Calculated properties

crystal  space group  case  theory  remark  result
Ca$_{2}$La$_{4}$CoNi$_{3}$  Cm  -2% biaxial strain in the (001) plane  PET-OMat-S (machine-learned potential)  without LO-TO splitting  highest zone-center phonon 173 cm⁻¹
Na$_{2}$ScMnSe$_{4}$  P2/m  -  PET-OMat-S (machine-learned potential)  -  volume 22.6 Å³ per atom
SrAuSF  P4/nmm  -  DFT (PBEsol)  -  formation energy -1.93 eV per atom
AgCu$_{2}$Al  I$\bar{4}$m2  -  OFR2  doubtful: it includes the strain energy of another functional's geometry  formation energy -0.08 eV per atom
Ti$_{2}$Ni  I4/mmm  -1.2% biaxial strain in the (001) plane  PET-OMAD-S (machine-learned potential)  -  energy relative to the unstrained cell 1.596 meV/atom; mean in-plane stress, positive in tension -1.405 GPa
Ta$_{3}$Nb$_{3}$CN$_{2}$  P3m1  -  hybrid DFT (HSE06)  -  volume 13.5 Å³ per atom
KAuO$_{2}$ (potassium aurate(III))  Cmcm  -  HSE06+BSE  -  binding energy of the lowest direct exciton 2.281 eV
AgP$_{2}$ (silver diphosphide)  P2$_{1}$/c  -  GW (G0W0 from r2SCAN)  -  calculated band gap 1.05 eV